First-principles data

1. Al2MgO4 spinel: DFT-r2SCAN magnetic moment 0.00 μB per atom
2. ZrCa2O4 (space group Pbca, orthorhombic): DFT-r2SCAN magnetic moment 0.00 μB per atom
3. Bi2Ru2Zr4Ba (space group P4/mmm, tetragonal): DFT-r2SCAN magnetic moment 0.00 μB per atom
4. Sn2TiO4 (space group P42/mbc, tetragonal): r²SCAN+rVV10 magnetic moment 0.00 μB per atom
5. Ta4C3N (space group Pm-3m, cubic): DFT-r2SCAN magnetic moment 0.00 μB per atom
6. SnZn12Mg3Se16 (space group I-43m, cubic): r²SCANh magnetic moment 0.00 μB per atom
7. BaCaSmAgO5 (space group Pmc21): DFT-r2SCAN (remark: 4f moments left out) magnetic moment 0.00 μB per atom
8. PdSe (space group R-3m, rhombohedral): DFT-r2SCAN magnetic moment 0.00 μB per atom
9. Ti6BiS13Cl (space group P1, triclinic): HSE06+D3 magnetic moment 0.00 μB per atom
10. Co2Ir5Zn (space group P-6m2): DFT-r2SCAN (remark: the magnetic order is undecided) magnetic moment 0.64 μB per atom
11. Zr7AuMg16O32 (space group P-1, triclinic): DFT-r2SCAN magnetic moment 0.00 μB per atom
12. HgCa8Ge15O40 (space group Cm, monoclinic): r²SCANh magnetic moment 0.00 μB per atom
13. BeZn11Cd11SrO24 (space group P1, triclinic): B3LYP magnetic moment 0.00 μB per atom
14. Ti5PtO12 (space group Pnc2, orthorhombic): r²SCAN+U magnetic moment 0.00 μB per atom
15. B19 PtMo: DFT-r2SCAN magnetic moment 0.00 μB per atom
16. ZnNi(CN)4 (space group P42/mcm): HSEsol magnetic moment 0.00 μB per atom
17. ordered Cd0.875Zn0.125Te (space group F-43m, cubic): r²SCAN+rVV10 magnetic moment 0.00 μB per atom
18. Al2Te2Se (space group Cmc21): r²SCAN+rVV10 magnetic moment 0.00 μB per atom
19. VGaO4 (space group P42/mmc, tetragonal): DFT-r2SCAN magnetic moment 0.00 μB per atom
20. FeTaP (space group Pnma, orthorhombic): r²SCAN+rVV10 magnetic moment 0.00 μB per atom
21. AcAsS (space group Pnma): DFT-r2SCAN magnetic moment 0.00 μB per atom
22. Hf15Ge16 (space group Cm): DFT-PBEsol magnetic moment 0.00 μB per atom
23. CrAg3Ge12Te16 (space group R3m, rhombohedral): DFT-r2SCAN (remark: the magnetic order is undecided) magnetic moment 0.00 μB per atom
24. Cr3Sc2N6 (space group P63/mcm, hexagonal): DFT-r2SCAN magnetic moment 0.00 μB per atom
25. Zn2PbO4 (space group Cmmm, orthorhombic): r²SCAN+U magnetic moment 0.00 μB per atom
26. In4Rh5Sc (space group C2/m, monoclinic): DFT-r2SCAN magnetic moment 0.00 μB per atom
27. AlBeZnLiS4 (space group Pc, monoclinic): DFT-r2SCAN magnetic moment 0.00 μB per atom
28. Sn4Cu4Ti3 (space group P-43m, cubic): DFT-r2SCAN magnetic moment 0.00 μB per atom
29. Tc7CN2 (space group P-6m2, hexagonal): DFT-r2SCAN magnetic moment 0.00 μB per atom
30. W4MgLu7O24 (space group P1, triclinic): r²SCAN+U (remark: the magnetic order is undecided) magnetic moment 0.03 μB per atom
31. LaLuTeO6 (space group P212121): DFT-r2SCAN magnetic moment 0.00 μB per atom
32. Ga8AgLi7Te16 (space group P-4, tetragonal): DFT-r2SCAN magnetic moment 0.00 μB per atom